* amorphous C86Si14 at 2.737 g/cm³: r2SCAN+rVV10 (remark: a learned potential made the glass; this method failed its lab check; its conductivities tend to be low) 100 K thermal conductivity by the Allen-Feldman (AF) method 0.444 W/mK, 150 K thermal conductivity by the Allen-Feldman (AF) method 0.763 W/mK, 200 K thermal conductivity by the Allen-Feldman (AF) method 1.05 W/mK, 250 K thermal conductivity by the Allen-Feldman (AF) method 1.29 W/mK, 400 K thermal conductivity by the Allen-Feldman (AF) method 1.76 W/mK, 500 K thermal conductivity by the Allen-Feldman (AF) method 1.94 W/mK
* a-Ta0.58Y0.31Hf0.11Ox: r2SCAN+rVV10 (remark: a learned potential made the glass; this method failed its lab check; its conductivities tend to be low) 100 K thermal conductivity by the Allen-Feldman (AF) method 0.408 W/mK, 150 K thermal conductivity by the Allen-Feldman (AF) method 0.553 W/mK, 200 K thermal conductivity by the Allen-Feldman (AF) method 0.657 W/mK, 250 K thermal conductivity by the Allen-Feldman (AF) method 0.733 W/mK, 400 K thermal conductivity by the Allen-Feldman (AF) method 0.857 W/mK, 500 K thermal conductivity by the Allen-Feldman (AF) method 0.897 W/mK
* amorphous tungsten-oxygen (25 at.% W and 75 at.% O), point defect Co_{W}: DFT-HSE06 (remark: this method missed its lab check; a learned potential made the glass) standard deviation of the site distribution of vertical levels for the 0 to -1 transition, referenced to the valence band top 0.39 eV, standard deviation of the site distribution of vertical levels for the -1 to 0 transition, referenced to the valence band top 0.61 eV, standard deviation of the site distribution of vertical levels for the -3 to -2 transition, referenced to the valence band top 0.59 eV, standard deviation of the site distribution of vertical levels for the -3 to -4 transition, referenced to the valence band top 0.07 eV, standard deviation of the site distribution of vertical levels for the -4 to -3 transition, referenced to the valence band top 0.30 eV
* amorphous Si57Zr22Mg21 oxynitride with 5% N: r2SCAN+rVV10 (remark: a learned potential made the glass) isochoric specific heat capacity from harmonic phonons at 100 K 0.232 J/g·K, isochoric specific heat capacity from harmonic phonons at 150 K 0.370 J/g·K, isochoric specific heat capacity from harmonic phonons at 200 K 0.483 J/g·K, isochoric specific heat capacity from harmonic phonons at 250 K 0.574 J/g·K, isochoric specific heat capacity from harmonic phonons at 300 K 0.646 J/g·K, isochoric specific heat capacity from harmonic phonons at 400 K 0.751 J/g·K